Crystal & Space group & Case & Method & Remark & Result \\
\hline
monoclinic ZrO$_{2}$ & P2$_{1}$/c & $\mathrm{N_{i}}$ defect, net spin 1 μB at charge 0 and 0 μB at charge -1, in a metastable form at charge 0 & DD-r²SCAN & one charge is never the lowest (negative U); the host also self-traps holes; such values missed their lab check & vertical optical emission energy, defect to valence band, charge -1 before capture 1.34 eV; vertical hole photoionization energy of the defect in charge state 0 4.47 eV \\
diamond cubic Si & Fd-3m & S on Si's site next to interstitial O, net spin 0 μB at charge +2 and 1 μB at charge +1 & HISS & such values missed their lab check & E$_{em}$^vert (e⁻ capture, initial q = +2) 0.54 eV; E$_{abs}$ for electron photoemission to the conduction band from q = +1 (vertical) 1.11 eV; vertical optical emission energy, defect to valence band, charge +1 before capture 0.31 eV; vertical hole photoionization energy of the defect in charge state +2 0.88 eV \\
antiferrodistortive TiSrO$_{3}$ & - & $\mathrm{Cu_{Ti}}$ defect, net spin 0 μB at charge +1 and 1 μB at charge 0 & r2SCAN & depends on the cell's size; may include a distortion of the host itself; such energies were too low in their lab check & E$_{em}$^vert (e⁻ capture, initial q = +1) 0.69 eV; vertical hole photoionization energy of the defect in charge state +1 1.61 eV \\
hexagonal La$_{2}$O$_{3}$ & P$\bar{3}$m1 & $\mathrm{Ti_{La}}$ defect, net spin 0 μB at charge -1 and 1 μB at charge -2 & r2SCAN & the spin is unsure; a lower electronic state was found; the host also self-traps holes; such energies were too low in their lab check & vertical optical emission energy, defect to valence band, charge -2 before capture 3.21 eV \\
wurtzite GaN & P6$_{3}$mc & $\mathrm{As_{N}}$-$\mathrm{Va_{N}}$ associate, net spin 0 μB at charge +1 and 1 μB at charge 0, in a metastable form at charge +1 & HISS & such values missed their lab check & E$_{em}$^vert (e⁻ capture, initial q = +1) 0.12 eV; E$_{abs}$ for electron photoemission to the conduction band from q = 0 (vertical) 1.81 eV; vertical optical emission energy, defect to valence band, charge 0 before capture 2.25 eV; vertical hole photoionization energy of the defect in charge state +1 3.94 eV \\
sinoite (Si$_{2}$N$_{2}$O) & - & $\mathrm{Ni_{Si}}$ defect, net spin 3 μB at charge -1 and 2 μB at charge -2 & HISS & such values missed their lab check & E$_{em}$^vert (e⁻ capture, initial q = -1) 2.90 eV; E$_{abs}$ for electron photoemission to the conduction band from q = -2 (vertical) 4.78 eV; vertical optical emission energy, defect to valence band, charge -2 before capture 2.65 eV; vertical hole photoionization energy of the defect in charge state -1 4.53 eV \\
monoclinic ZnGaInO$_{4}$ & P2/m & $\mathrm{N_{O}}$-$\mathrm{Va_{Zn}}$ associate, with its cations ordered, on the O site with 2 Ga + 2 Zn neighbours at a mean 2.03 Å, net spin 0 μB at charge -1 and 1 μB at charge -2, in a metastable form at charge -1 & DD-r²SCAN & one charge is never the lowest (negative U); a lower electronic state was found; such values missed their lab check & E$_{em}$^vert (e⁻ capture, initial q = -1) 2.09 eV; E$_{abs}$ for electron photoemission to the conduction band from q = -2 (vertical) 3.77 eV; vertical optical emission energy, defect to valence band, charge -2 before capture 0.31 eV; vertical hole photoionization energy of the defect in charge state -1 2.00 eV \\
corundum (Al$_{2}$O$_{3}$) & - & $\mathrm{Si_{Al}}$-$\mathrm{H_{i}}$ associate, net spin 1 μB at charge +1 and 0 μB at charge 0, in a metastable form at charge 0 & r2SCAN & one charge is never the lowest (negative U); such energies were too low in their lab check & E$_{em}$^vert (e⁻ capture, initial q = +1) 1.06 eV; E$_{abs}$ for electron photoemission to the conduction band from q = 0 (vertical) 5.76 eV; vertical optical emission energy, defect to valence band, charge 0 before capture 1.39 eV; vertical hole photoionization energy of the defect in charge state +1 6.09 eV \\